Computed values

We ran our DFT code (PBE) on Ir(111)-supported Au3Pd at a temperature of 150 °C and found that its mean d-band energy is -3.63 eV, its minimum energy change for swapping with a second-layer atom is 0.82 eV, its energy of adsorption of CO on the surface is -1.04 eV, its stretching frequency ν(M–CO) at the on-top site is 413 1/cm and its CO surface coverage is 0.18 ML.
When Rh3Ag/Ru(0001) (ε = −2%) is calculated with VASP (RPBE), the mean d-band energy is -1.75 eV, the minimum energy change for swapping with a second-layer atom is 0.51 eV, the OH adsorption energy relative to the scaling line is 0.05 eV and the ORR overpotential is 1.15 V.
We ran VASP (RPBE) on the ruthenium (0001) surface covered with rhodium and topped with platinum and found that its mean d-band energy is -2.22 eV, its minimum energy change for swapping with a second-layer atom is 0.40 eV, its OH adsorption energy relative to the scaling line is 0.27 eV, its ORR overpotential is 0.385 V and its hydrogen evolution reaction (HER) overpotential is 0.01 V.
We ran VASP (RPBE) on Ir(111)-supported Pt3Ag with an applied strain of +2% at 180 °C and found that its mean d-band energy is -2.21 eV, its minimum energy change for swapping with a second-layer atom is 0.88 eV, its C–O stretching frequency of atop CO is 2060 1/cm and its CO surface coverage is 0.24 ML.